Simulation summary

| Formula | Symmetry | System | Theory | Remark | Result |
|---|---|---|---|---|---|
| MgO | Fm-3m | Pd on Mg's site, charge 0, spin 1, about Oh symmetry, nucleus: Mg with 6 O at 2.04 to 2.11 Å, 4.24 Å from the atom with the most spin, mean of 6 alike | DD-PBE0 on HSE06 geometries | the isotropic part lacks core polarization | isotropic ²⁵Mg hyperfine coupling a -1.61 MHz; axial ²⁵Mg hyperfine coupling b (A∥ = a + 2b) -0.23 MHz |
| amorphous ternary oxide containing indium and zinc in a mole ratio of 1 to 1 | - | O atom (bonded to 2 In and 2 Zn; 3.38 Å from the defect) at interstitial H (charge -1; as a hydroxyl; nearest metals In at 2.2 Å, Zn at 2.3 Å, Zn at 2.3 Å, Zn at 2.5 Å and Zn at 2.8 Å) | HSE06 on r2SCAN geometries | such values missed their lab check; a learned potential made the glass; it may ionize in a larger cell; metals trap two of the electrons, and in HSE06 such forms are almost never as stable as charge +1 | quadrupole coupling C_Q of ¹⁷O 3.29 MHz |
| alpha-quartz silicon dioxide | P3221, #154 | H–P defect pair (H(i)–P(Si)), total magnetic moment 1 μB for q = -1 and 0 μB for q = -2, metastable configuration at q = -2 | DD-r2SCAN | one charge is never the lowest (negative U); the pair isn't bound at some charges | mass-weighted displacement ΔQ between the charge states (-1/-2) 6.72 amu^½ Å; largest displacement of an atom between the charge states (-1/-2) 0.85 Å |
| otherwise hydrogen-covered silicon (001)-(2×1) surface | - | reaction B(CH3)3(g) → B(CH3)2* + CH3* (dissociative adsorption) at neighbouring atoms of two dimers in one row (bare Si and bare Si), periodic surface cell, 2.36 nm² | r2SCAN+rVV10 | - | zero-point correction to the activation barrier (from the adsorbed state) 0.01 eV; zero-point correction to the transition-state energy (relative to the separated reactants) -0.04 eV; zero-point correction to the adsorption energy before reaction -0.05 eV; zero-point correction to the reaction energy (from the separated reactants to the product) 0.01 eV |
| H-terminated Si0.5Ge0.5(100)-(2×1) with one H per dimer atom | - | etch step Cl2(g) → Cl (on a further Ge) + Cl (on a further Si), with the surface's Ge-Si parted (the first reaction of Cl2 near the Si-Ge dimer bond of (*GeH)(*Si)2SiH), at a site with one Si that starts bonded to H at 1.49, Si at 2.35, Si at 2.36 and Ge at 2.46 Å, 1.22 nm² cell | transition-state theory on rev-vdW-DF2//r2SCAN+rVV10 | r2SCAN+rVV10 missed its lab check on barriers; a lower path may exist; another bond may react more easily; one random arrangement of the alloy | log10 of the rate of crossing the barrier in s⁻¹ (from the gas at 1 Torr, per free site, 25 °C) 3.5; log10 of the rate of crossing the barrier in s⁻¹ (from the gas at 1 Torr, per free site, 250 °C) 3.0; log10 of the rate of crossing the barrier in s⁻¹ (from the gas at 1 Torr, per free site, 600 °C) 2.8; log10 of the rate constant of crossing the barrier in s⁻¹ (from the adsorbed state, 25 °C) 9.3; log10 of the rate constant of crossing the barrier in s⁻¹ (from the adsorbed state, 250 °C) 10.3; log10 of the rate constant of crossing the barrier in s⁻¹ (from the adsorbed state, 600 °C) 10.9 |
| vacancy on the O sublattice at the 180° ferroelectric domain wall on (010) in polar orthorhombic (Pca2₁) HfO2 | - | with the tetragonal pattern reversed and the polar layers in register, which is locally Pbca, at +1% biaxial strain across the polar axis, charge +2, defect at (0.25, 0.75, 0.25) of the non-polar parent's cell, 3-fold O site, one defect per 53 Å² of wall, wall moving with oxygen crossing the cation plane | r2SCAN on r2SCAN+rVV10 geometries | not checked against measurements | barrier for the same area of wall without the defect 0.898 eV |
| gaseous Ru(allyl)(CO)2 | - | name: (allyl)dicarbonylruthenium | G0W0@ωB97X-D3(BJ)//ωB97X-D3(BJ) | not checked against measurements | binding energy of occupied level 13 (counted from the highest, with levels of like energy grouped) 18.5 eV; binding energy of occupied level 14 (counted from the highest, with levels of like energy grouped) 18.6 eV; binding energy of occupied level 15 (counted from the highest, with levels of like energy grouped) 18.9 eV; binding energy of occupied level 16 (counted from the highest, with levels of like energy grouped) 22.0 eV; binding energy of occupied level 17 (counted from the highest, with levels of like energy grouped) 25.4 eV; binding energy of occupied level 18 (counted from the highest, with levels of like energy grouped) 34.3 eV |
| diamond (carbon) | - | S–vacancy pair (VC–SC), total spin moment of 0 μB in the 0 charge state and 1 μB in the -1 charge state | DFT (r2SCAN) | such barriers missed their lab check, and real ones can be far lower | classical capture barrier from the configuration-coordinate curves (electron capture at charge 0) 1.97 eV; Marcus capture barrier (electron capture at charge 0) 1.64 eV |